Simulation summary

transition-state theory on HSE06-D3(BJ)//r2SCAN+rVV10 gives the reaction MoCl5 → MoCl4* + Cl* at a full inhibitor layer of aniline (bound by aniline → C6H6N* + H*; 1.4 per nm²) on dehydrated surface of amorphous SiO₂ bearing strained, exposed Si centers and 1.4 free OH groups per square nanometer (lateral cell area 1.45 nm², under 10 Pa of gas) (remark: not checked against measurements; its electronic state is in doubt; one patch of a glass that a learned potential made; the product can fall back, so it assumes a further step that takes 1 s; the slab has a lower form; with estimated vibrations) a log10 of the net rate per site in s⁻¹ at 250 °C, for this reaction in the absence of competing ones of -5.9, a log10 of the net rate per site in s⁻¹ at 400 °C, for this reaction in the absence of competing ones of -6.6 and a log10 of the net rate per site in s⁻¹ at 550 °C, for this reaction in the absence of competing ones of -7.8. transition-state theory on HSE06-D3(BJ)//r2SCAN+rVV10 gives the reaction [C2H3O2]* + Mo(PhEt)2 → [C2H3O2]Mo(PhEt)* + PhEt (Mo(PhEt)2 = bis(ethylbenzene)molybdenum) at a full inhibitor layer of acetic acid (bound by AcOH + NH2* → C2H3O2* + NH3; 4.3 per nm²) on amorphous Si₃N₄ surface with 4.3 NH₂ nm⁻² and 4.3 NH nm⁻² (lateral cell area 1.16 nm², under 10 Pa of gas) (remark: not checked against measurements; crowded by its periodic images; from a constrained structure, not a true saddle; its edge-sharing tetrahedra may be unusually reactive; one patch of a glass that a learned potential made; the slab has a lower form; the top may be a constrained point on the way into the layer; with estimated vibrations) a log10 of the net rate per site in s⁻¹ at 150 °C, for this reaction in the absence of competing ones of -24.2, a log10 of the net rate per site in s⁻¹ at 250 °C, for this reaction in the absence of competing ones of -20.1 and a log10 of the net rate per site in s⁻¹ at 350 °C, for this reaction in the absence of competing ones of -17.4. transition-state theory on optB88-vdW//r2SCAN+rVV10 predicts that the reaction Hf(NMe2)4 → C8H23HfN4* + H* (by C-H scission; Hf(NMe2)4 = tetrakis(dimethylamido)hafnium) at a full inhibitor layer of trichloro(propyl)silane (bound by Si(nPr)Cl3 → SiC3H7* + 3 Cl*; 1.3 per nm²) on bare W(110) surface (lateral cell area 1.48 nm², under 10 Pa of gas) (remark: not checked against measurements; assumes that the H is carried off; the inhibitors move aside, over an unknown barrier; with estimated vibrations) has a log10 of the net rate per site in s⁻¹ at 150 °C, for this reaction in the absence of competing ones of 0.8, a log10 of the net rate per site in s⁻¹ at 250 °C, for this reaction in the absence of competing ones of -0.6 and a log10 of the net rate per site in s⁻¹ at 350 °C, for this reaction in the absence of competing ones of -1.6. transition-state theory on rev-vdW-DF2//r2SCAN+rVV10 predicts that the reaction [C2H5S]* + Ru(EtCp)2 → EtCp* + [C2H5S]Ru(EtCp) (Ru(EtCp)2 = bis(ethylcyclopentadienyl)ruthenium) at a full inhibitor layer of ethanethiol (bound by EtSH → C2H5S* + ½ H2; 6.3 per nm²), less one molecule per cell, on bare Ru(0001) (1.57 nm² cell, gas at 10 Pa) (remark: not checked against measurements; from a constrained structure, not a true saddle; the final products' energy is unknown; with estimated vibrations) has a log10 of the net rate per site in s⁻¹ at 150 °C, for this reaction in the absence of competing ones of -56.7, a log10 of the net rate per site in s⁻¹ at 250 °C, for this reaction in the absence of competing ones of -46.2 and a log10 of the net rate per site in s⁻¹ at 350 °C, for this reaction in the absence of competing ones of -39.0.